DFT results

r2SCAN+rVV10 gives the etch step (*NH)Si(CH3)3 + HCl(g) → *NH2 + SiCl(CH3)3(g) (HCl breaking the last Si-N back bond) on α-cristobalite SiO2 cut along the (101) plane and hydroxylated to 4.9 Q³ Si–OH groups per nm² (A_cell = 1.63 nm²) (remark: the saddle covers only a later part of the step) a vibrational zero-point correction to ΔE‡ with respect to the pre-reaction adsorption complex of 0.01 eV and a ΔZPE (separated reactants → TS) of 0.19 eV.